clean InP(110) surface after uptake of 20.4 F atoms/nm², reaction F(g) → F(surface), A = 1.47 nm² per surface cell by r2SCAN+rVV10 (remark: this method missed its lab check on metals; a rebuilt layer, which a real surface needn't reach) -> average reaction energy from zero to this coverage -4.36 eV
bare cubic TaN(100), distorted, HfI4 adsorbed, slab cell with a surface area of 1.54 nm² by optB88-vdW//r2SCAN+rVV10 (remark: not checked against measurements; a structure isn't fully relaxed; its electronic state is in doubt; the ideal slab's distortion is peculiar to this cell) -> non-dissociative adsorption energy (negative if bound) -4.07 eV
CoI2 (space group C2/m) by r2SCAN+rVV10//rev-vdW-DF2 (remark: not checked against measurements; open d shells are described poorly without a U) -> Gibbs formation energy at 200 °C under 1 bar I2, from solid Co, harmonic phonons -0.212 eV per atom, Gibbs formation energy at 300 °C under 1 bar I2, from solid Co, harmonic phonons -0.162 eV per atom, Gibbs formation energy at 400 °C under 1 bar I2, from solid Co, harmonic phonons -0.112 eV per atom
amorphous HfO2 surface with an OH density of 6.7 nm⁻², inhibitor layer of trimethylamine (bound by NMe3 → NMe3*), supercell area 1.19 nm², surface density 0.8 molecules per nm² by r2SCAN+rVV10 (remark: one patch of a glass that a learned potential made; this layer may not form) -> van der Waals surface coverage 0.23, maximum pinhole diameter 9.1 Å, average layer height above the surface, taken at the molecules' uppermost atoms 1.7 Å
amorphous In-Zn-O with In:Zn = 5:1, H atom (neighbours In at 1.84 Å (which has 4 O), In at 2.03 Å (5 O); nearest O at 2.88 and 2.94 Å) at an O vacancy holding one H (charge +1; as H on metal; the missing O was bonded to 4 In; nearest metals In at 2.0 Å, In at 2.2 Å, In at 2.8 Å, In at 3.0 Å and In at 3.6 Å) by LAK on r2SCAN geometries (remark: such values missed their lab check, which had only other elements; a learned potential made the glass) -> ²H quadrupolar coupling constant (C_Q) 0.051 MHz, quadrupolar asymmetry 0.40
B-tantalum pentoxide, ruthenium on the tantalum site by r2SCAN -> QTAIM charge of the Ru atom with the defect in the -3 charge state 1.44 e
OH-terminated amorphous InGaZnO4 (6.9 OH nm⁻²), surface Ga atom (bonded to 3 O, and to O of the adsorbate; 1.3 Å below the adsorbate-free surface's top heavy atom) beside intact adsorbed hexafluoroacetylacetone (enol), adsorbed at a surface density of 0.86 × 10¹⁴ per cm² by PBEsol ΔSCF on r2SCAN+rVV10 geometries (remark: its lab check passed, but had no case like this; one small patch, and a learned potential made the glass; the surface is metastable, as it has a lower form; its calibration, in a metal, may not carry over; at best metastable, as a reacted form is lower; a bond of the surface opens) -> E_B(Ga 2p3/2) (adsorbate-free surface E_vac = 0, calibrated to one experimental line) 1122.32 eV
initially clean monoclinic ZrO2(-111) with 3.0 HF per nm² adsorbed, A = 1.33 nm² per surface cell by HSE06//r2SCAN+rVV10 (remark: a rebuilt layer, which a real surface needn't reach) -> E_vac(modified) − E_vac(unmodified), each relative to the potential deep in the slab -0.33 eV
capacitor at V = 0 (film: wurtzite Al0.67Sc0.33N (0001), both electrodes: VN (111) with V termination), film thickness 8 cation layers, ordered zigzag chains of the minor cation, B1-VN constrained to the film's in-plane lattice, abrupt junctions, one domain, polarization towards the junction considered by r2SCAN+rVV10 (remark: not checked against measurements; an electrode reconstructed) -> Al(film)–V(electrode) contacts per unit interface area 21.7 per nm², minimum d(Al–V) across the interface (film Al, electrode V) 2.81 Å, mean interfacial bond length between film Al and electrode V 2.91 Å
gas-phase dissociative ionization e⁻ + GaH(OiPr) → GaH + OiPr⁺ (rearranged) + 2 e⁻ by B2GP-PLYP-D3(BJ)//ωB97X-D3(BJ) (remark: not checked against measurements) -> 0 K thermochemical threshold energy 8.10 eV
Ru (space group Fm-3m), Zr on Ru's site at the intrinsic stacking fault on (111) by r2SCAN (VASP) (remark: this method missed its lab check) -> change in fault energy per 1% of sites, estimated for a dilute random solid solution 12.1 mJ/m²
XeF2 adsorbate on hydroxylated hexagonal wurtzite ZnO(10-10) with surface densities of 3.0 nm⁻² terminal OH, 3.0 nm⁻² bridging OH and 3.0 nm⁻² H2O, molecular adsorbate, areal density 0.75 nm⁻² by r2SCAN+rVV10 (remark: not checked against measurements; at best metastable, as a reacted form is lower in r2SCAN+rVV10) -> adsorption energy, defined as E(adsorbate/surface) − E(surface) − E(free adsorbate) -0.50 eV
(0001) face of beta-Si3N4 bearing 6.0 NH2 and 6.0 NH species per square nanometre, surface N atom (bonded to 2 H and Si, and to Hf of the adsorbate; donating 2 H bonds to N; level with the adsorbate-free surface's top heavy atom) beside intact adsorbed HfI4, adsorbed at a surface density of 0.67 × 10¹⁴ per cm² by r2SCAN ΔSCF on r2SCAN+rVV10 geometries (remark: its lab check passed, but had no case like this) -> E_B(N 1s) (adsorbate-free surface E_vac = 0, calibrated to one experimental line) 402.93 eV, N 1s CLS relative to the substrate component 2.51 eV, N 1s core-level shift excluding final-state screening, relative to the same line of the substrate 2.22 eV, screening component of the substrate-referenced nitrogen 1s binding-energy shift 0.29 eV
gaseous As2, name: diarsenic by ωB97X-D3(BJ) -> zero-point energy 0.031 eV, vibrational constant ω_e 501 1/cm
W (110), bare, trimethylaluminium adsorbed on a full inhibitor layer of (dimethylamino)trimethylsilane (bound by SiMe3(NMe2) → SiC5H14N* + ½ H2; 2.0 per nm²), less one molecule per cell,, slab cell with a surface area of 1.48 nm² by r2SCAN+rVV10 (remark: not checked against measurements) -> non-dissociative adsorption energy (negative if bound) -2.21 eV
dimerized (100) surface of Si0.5Ge0.5 with (2×1) periodicity and one hydrogen atom adsorbed on each dimer atom, C atom (in C2H5; bonded to 2 H and C, and to Si of the surface) of reacted C2H4 (turned into C2H5 (with H from the slab, on Si)), adsorbed at a surface density of 0.82 × 10¹⁴ per cm² by PBEsol ΔSCF on r2SCAN+rVV10 geometries (remark: not checked against measurements; one random arrangement of the alloy; other products may be lower) -> C 1s core-level shift with respect to C bound to 2 H and another C in gaseous C2H4 -2.10 eV
gaseous VH4, name: vanadium tetrahydride by binary-encounter-Bethe (BEB) theory on Hartree-Fock orbitals with an ωB97M-V threshold (remark: not checked against measurements; Hartree-Fock's electronic state may differ from DFT's) -> electron-impact total ionization cross section (TICS) at 70 eV 5.46 Å², electron-impact total ionization cross section (TICS) at 100 eV 5.26 Å², electron-impact total ionization cross section (TICS) at 200 eV 4.18 Å², electron-impact total ionization cross section (TICS) at 500 eV 2.49 Å², electron-impact total ionization cross section (TICS) at 1000 eV 1.52 Å²
amorphous In-Ga-Zn oxide (In:Ga:Zn = 2:1:1), O atom (bonded to 1 In, 1 Ga and 1 Zn at 1.88 to 2.06 Å), defect-free, quenched sample 2 by r2SCAN (remark: such values missed their lab check; a learned potential made the glass) -> NQCC C_Q for ¹⁷O 3.66 MHz, quadrupolar asymmetry 0.43
gaseous CO2, name: carbon dioxide by ωB97M-V//ωB97X-D3(BJ) (remark: not checked against measurements; the ion is at best metastable) -> adiabatic electron affinity -0.52 eV, vertical photodetachment energy of the anion 1.12 eV
aluminum (space group Fm-3m), under uniaxial strain perpendicular to (110), in-plane lattice parameters fixed by r2SCAN (remark: past the first instability in r2SCAN) -> strain energy at 36% tensile strain 348.7 meV/atom
HfAl (space group Cmcm), Al excess of 0.2 at.% by PBEsol + dilute-defect thermodynamics (remark: the same calculation in r2SCAN missed its lab check on diffusion in compounds) -> Q_eff (E_f + E_m) for diffusion via Al vacancies, ∥ a, 300 °C 4.40 eV, Q_eff (E_f + E_m) for diffusion via Hf vacancies, ∥ a, 300 °C 4.02 eV, total effective activation energy Q_a for diffusion parallel to the a axis by the Hf antisite/vacancy defect pair at 300 °C, sum of formation and migration terms 6.19 eV, Q_eff (E_f + E_m) for diffusion via Al interstitials, ∥ a, 300 °C 2.70 eV, Q_eff (E_f + E_m) for diffusion via Hf interstitials, ∥ a, 300 °C 5.89 eV
Ti at the Cu(111)/β-Si3N4(0001) coincidence interface, 0.50 nm² of interface per solute atom, surface cell ratio 9:1, relative rotation 0°, residual Si3N4 strain -0.3% / -0.3% by r2SCAN (remark: not checked against measurements; an idealized interface, with no sites tried inside the Si3N4; the conductor would break within itself first; the fracture surfaces are metastable) -> free-surface segregation energy in copper, solute on the Cu fracture surface, referenced to a bulk substitutional site (negative if bound) 0.00 eV
non-crystalline SiO2 bearing 4.1 fluorine atoms per nm², etch step (*O)2SiF2 + HF(g) + NH3(g) → (*O)SiF3 + *OH + NH3(g) (HF breaking the Si-O back bond, with NH3 as the proton's relay), cleavage of the 1.61 Å bond of the Si initially coordinated by F at 1.56 and 1.58 Å and O at 1.60 and 1.61 Å, cell area 1.45 nm² by HSE06-D3(BJ)//r2SCAN+rVV10 with a CCSD(T) cluster correction (remark: r2SCAN+rVV10 missed its lab check on barriers; a barrierless path may exist; a higher saddle may lie on the way; a lower adsorbed state, with the proton already passed, may exist; one patch of a glass that a learned potential made; one site of one small amorphous model; the saddle covers only a later part of the step; the surface is metastable, as it has a lower form) -> forward barrier from the adsorbed state 0.25 eV, overall energy barrier (largest increase from any state to a subsequent one, including desorption) 0.76 eV
gaseous LuF2, name: lutetium difluoride by ωB97X-D3(BJ) -> Lu Hirshfeld charge 0.72 e, per-atom F Hirshfeld charge -0.36 e, Lu Hirshfeld spin population 0.97, Hirshfeld spin on each F 0.01